Simulation summary

When subsurface O migration toward the (10-11) surface of Ru (1.5 O/nm², most stable site at 2.15–4.3 Å depth → most stable site at depth ≤ 2.15 Å) is calculated with r2SCAN+rVV10 + harmonic transition-state theory on rescaled rev-vdW-DF2 geometries and vibrations (remark: the same calculation in rev-vdW-DF2 missed its lab check), the log10 of the rate constant in s⁻¹ (200 °C) is -2.1, the log10 of the rate constant in s⁻¹ (300 °C) is 0.6 and the log10 of the rate constant in s⁻¹ (400 °C) is 2.5.
When the reaction Si-CH3 + H2S → Si-SH + CH4 of one molecule with one Si-CH3 bond in organosilicate glass (SiCOH) with one methyl group to each Si (modelled as Si22C22O33H66) (at one 1.84 Å bond picked as typical, with the attacked Si bonded to O at 1.63, O at 1.63, O at 1.63 and C at 1.84 Å, and the leaving C to 3 H and 1 Si at angles of 111°, 111° and 111° to the bond) is calculated with transition-state theory on r2SCAN+rVV10 (remark: not checked against measurements; the glass is a bond-switching model; may be several orders of magnitude too high; no tunnelling or back reaction), the log10 of the rate constant in s⁻¹ (once the molecule is beside the bond, 25 °C) is -29.0 and the log10 of the rate per bond in s⁻¹ (in equilibrium with the gas at 1 bar, 25 °C) is -35.9.
When the reaction Si-H + H2 → Si-H + H2 of one molecule with one Si-H bond in non-crystalline SiCN hydrogenated to 21 at.% H (cell formula Si46N32C26H28) (for one reaction site picked to give a low-energy transition state, where H bonded to 1 Si is displaced from Si bonded to 1 H, 1 N and 2 C, breaking a 1.49 Å bond) is calculated with transition-state theory on r2SCAN+rVV10 (remark: not checked against measurements; the glass is a bond-switching model; other bonds change too; this glass's gap and easiest reactions may be those of defects; no tunnelling or back reaction), the log10 of the rate constant in s⁻¹ (once the molecule is beside the bond, 400 °C) is -7.7, the log10 of the rate per bond in s⁻¹ (in equilibrium with the gas at 1 bar, 400 °C) is -9.9, the log10 of the rate constant in s⁻¹ (once the molecule is beside the bond, 900 °C) is -0.6 and the log10 of the rate per bond in s⁻¹ (in equilibrium with the gas at 1 bar, 900 °C) is -2.9.
When outward diffusion of N at the Si/Ti-terminated C54-TiSi2(131) surface (axes a < b < c, the most weakly bound atom of an adsorbed layer of 9.5 N atoms/nm² (7 per cell), with the others left on the surface, from its most stable site up to 2.15 Å deep to that on the surface) is calculated with RPBE + harmonic transition-state theory on rescaled rev-vdW-DF2 geometries and vibrations (remark: not checked against measurements; the layer reconstructs the surface, and other reconstructions may be lower; a lower route may have been missed), the log10 of the rate constant in s⁻¹ (200 °C) is -8.6, the log10 of the rate constant in s⁻¹ (300 °C) is -4.8 and the log10 of the rate constant in s⁻¹ (400 °C) is -2.1.
When outdiffusion of atomic nitrogen at the nickel/silicon-terminated NiSi(010) surface (axes b < a < c, weakest-bound atom of a 5.2 N atoms/nm² adlayer (3 per cell), rest left on the surface, from its most stable site within 2.15 Å below the surface to its most stable surface site) is calculated with r2SCAN+rVV10 + harmonic transition-state theory on rescaled rev-vdW-DF2 geometries and vibrations (remark: not checked against measurements), the log10 of the rate constant in s⁻¹ (200 °C) is 11.3, the log10 of the rate constant in s⁻¹ (300 °C) is 11.7 and the log10 of the rate constant in s⁻¹ (400 °C) is 11.9.
We ran transition-state theory on r2SCAN+rVV10 on the reaction Si-O + H2 → Si-H + H-O of one molecule with one Si-O bond in glassy La2Si2O7 (at one 1.59 Å bond chosen for a low-energy saddle point, where the Si under attack has 4 O neighbours and the leaving O has 1 Si and 2 La, its other bonds lying at 94° and 114° to this one) (remark: not checked against measurements; a learned potential made the glass; other bonds change too; the search is unsure in glasses with a metal; the attacked bond doesn't fully break; no tunnelling or back reaction) and found that its log10 of the rate constant in s⁻¹ (once the molecule is beside the bond, 400 °C) is 2.1, its log10 of the rate per bond in s⁻¹ (in equilibrium with the gas at 1 bar, 400 °C) is -3.4, its log10 of the rate constant in s⁻¹ (once the molecule is beside the bond, 900 °C) is 6.1 and its log10 of the rate per bond in s⁻¹ (in equilibrium with the gas at 1 bar, 900 °C) is 0.8.